First-principles data

- bare GaP(110), reaction GaCl(g) → GaCl* (adsorption of a growth species), 1.25 nm² supercell: r2SCAN+rVV10 (remark: charges from the smooth valence density) Bader charge of the adsorbed Ga atom 0.61 e, Bader charge of the adsorbed Cl atom -0.62 e